At the DFT-HSE06 level, W_Ga-F complex near the a-Al$_2$O$_3$/a-InGaZnO$_4$ interface (0.5 Å into the amorphous InGaZnO4 from interface 1) (remark: one site in one model; includes a wider rearrangement of the stack; not checked against measurements) shows a binding energy (positive if bound) relative to interstitial F 6.3 Å into the amorphous InGaZnO4 (Fermi level at the VBM of amorphous InGaZnO4) of 0.49 eV and a binding energy (positive if bound) relative to interstitial F 6.3 Å into the amorphous InGaZnO4 (Fermi level at mid-gap of amorphous InGaZnO4) of 0.49 eV.